cubic Mg3CdTe4 (P-43m), potassium-on-magnesium substitution (K_Mg), an ordered alloy by DD-RSH-CAM (remark: this charge state isn't settled) => nearest-neighbor K-Te distance (charge state +3) 3.21 angstrom, off-centre displacement of the K atom at charge +3 1.46 angstrom, nearest-neighbor K-Te distance (charge state +1) 3.27 angstrom, off-centre displacement of the K atom at charge +1 0.80 angstrom, nearest-neighbor K-Te distance (charge state 0) 3.22 angstrom, off-centre displacement of the K atom at charge 0 0.51 angstrom
amorphous In-Zn-O with In:Zn = 5:1, In atom (with a share of the trapped electrons; neighbours O at 2.13, 2.18, 2.29 and 2.38 Å; nearest metal In at 2.83 Å; 3.25 Å from the defect) at interstitial H (charge -1; as a hydroxyl; nearest metals In at 2.4 Å, Zn at 2.5 Å, In at 2.7 Å, In at 2.9 Å and In at 2.9 Å) by LAK on r²SCAN geometries (remark: such values missed their lab check, which had only other elements; a learned potential made the glass; it may ionize in a larger cell; metals trap two of the electrons, and in HSE06 such forms are almost never as stable as charge +1) => C_Q (e²qQ/h) of ¹¹⁵In -316 MHz, η (EFG) 0.80
sinoite (disilicon dinitride oxide), fluorine-on-oxygen substitution (F_O), net spin 1 μB at charge 0 and 0 μB at charge -1, in a metastable form at charge 0 by DD-r²SCAN (remark: one charge is never the lowest (negative U); it has rearranged away from the named sites; one vibration describes it poorly; such barriers missed their lab check, and real ones can be far lower) => classical activation energy for electron capture at charge 0, from the CC diagram 0.17 eV, Marcus barrier for electron capture in charge state 0 0.09 eV, E_b (Marcus), hole capture, q = -1 0.14 eV
near-interface Si dangling bond (back bonds: 2 Si, 1 O) in HfO2 on Si(001), 0.4 Å into the Si from interface 1, the upper (001) face of Si against HfO2, total charge 0, reaction: Si• + HCl → Si-Cl + H by r²SCAN+rVV10 (remark: one path at one site in one model; the released atom ends up bonded, not free; a doubtful saddle; no saddle lies above both ends; more than one step, with one saddle converged; r2SCAN's zero-point terms may not suit the hybrids; not checked against measurements) => E_TS relative to neutral DB + HCl(g) 0.67 eV
gaseous RhOF, name: fluorooxorhodium by binary-encounter-Bethe (BEB) theory on G0W0 levels//ωB97X-D3(BJ) (remark: not checked against measurements) => total electron-impact ionization cross section at 100 eV 8.47 Å², total electron-impact ionization cross section at 200 eV 7.39 Å², total electron-impact ionization cross section at 500 eV 4.71 Å², total electron-impact ionization cross section at 1000 eV 2.96 Å²
α-cristobalite SiO2(101) with 2.4 OSiMe3 and 2.4 OH per nm², band of the bend of OH bonded to Si (mixed with the rock of CH3 bonded to Si; 2 modes per cell) at the reacting site before the step O-H* + HfCl4 → O-HfCl3* + HCl, 1.6 nm² cell by rev-vdW-DF2 (remark: not checked against measurements; one of several forms of this termination) => integrated IR absorption intensity per cell, polarised along the surface normal 200 km/mol
GaF3(01-12) surface with one added formula unit of GaF3, ligand transfer F* + Hacac → acac* + HF, which hands acac to the added Ga atom (originally bonded to 6 F), 2.01 nm² cell by ωB97M-V//r²SCAN+rVV10 (remark: not checked against measurements) => reactant adsorption energy before reaction (negative means binding) -2.20 eV, ΔE from separated reactants to adsorbed products, prior to desorption -0.97 eV, reaction energy ΔE = E(separated products) − E(separated reactants), lowest-energy surface structure found -0.98 eV
gaseous ZrBr2, name: zirconium dibromide by binary-encounter-Bethe (BEB) theory on G0W0 levels//ωB97X-D3(BJ) (remark: not checked against measurements) => total electron-impact ionization cross section at 50 eV 14.2 Å², total electron-impact ionization cross section at 70 eV 14.2 Å², total electron-impact ionization cross section at 100 eV 13.2 Å², total electron-impact ionization cross section at 200 eV 9.80 Å², total electron-impact ionization cross section at 500 eV 5.48 Å², total electron-impact ionization cross section at 1000 eV 3.26 Å²